Compound; Symmetry; Functional; Result
trigonal RhPd; No. 156; DFT-r2SCAN; "nearest neighbours (Rh–Rh) 2.63 Å; nearest neighbours (Pd–Pd) 2.72 Å"
CaFe2(HPO4)(PO4)2; P21/c; r²SCAN+U; "nearest neighbours (H–O) 0.98 Å; nearest neighbours (P–O) 1.50 Å; nearest neighbours (Fe–O) 1.92 Å; nearest neighbours (Ca–O) 2.38 Å"